Calculated properties

Crystal; System; Method; Remark; Spin population summed over all Hf atoms [electrons]; Spin population summed over all O atoms [electrons]; Spin population summed over all Sc atoms [electrons]; Spin population summed over all Zr atoms [electrons]
ferroelectric orthorhombic HfO₂; Sc-Zr pair (ScHf–ZrHf), q = 0, S = 1/2, approximately C1 symmetry; HSE06; the electron may be partly the host's own; -0.03; 1.04; -0.01; 0.00